Simulation summary

## MnCoPdNi (#25)
SevenNet-l3i5 (machine-learned potential) results
remark: doubtful: it relaxed to a cell whose proportions differ from the given one's by over 8%
V/N: 12.2 Å^3/atom